crystal & symmetry & system & functional & remark & ionization potential [eV] \\
\hline
CdS$_5$Zn$_4$(100) surface & Imm2, #44 & film 3.8 angstroms in thickness & DFT-PBEsol & - & 6.1 \\
AsBiHg(11-20) surface & P3m1, #156 & film 4.1 angstroms in thickness & DFT-PBEsol & - & 4.3 \\
tetragonal AgCl$_2$Cs(001) surface & - & film 9.7 angstroms in thickness & r2SCAN+D4 & - & 5.3 \\
Sr2PtH6 & Cmce & (110) surface, 7.7 Å film & DFT-r2SCAN & - & 4.0 \\
Mo2 S1 Se1 Te2 & - & point defect V$_{Te}^{×}$ (site 2 of 2) in a sheet, periodic cell with 36 atoms & DFT-HSE06 & doubtful & 5.6 \\
Hf$_2$S$_{10}$SnZr$_2$ & C2/m, #12 & ultrathin sheet, layer count 2 & TM & - & 6.6 \\
InSSb & Cm, #8 & ultrathin sheet, 1 ML & DFT-PBEsol & doubtful & 6.3 \\
IrO$_4$Y(001) surface & P2$_1$/c, #14 & film 7.2 angstroms in thickness & DFT-HSE06 & - & 5.5 \\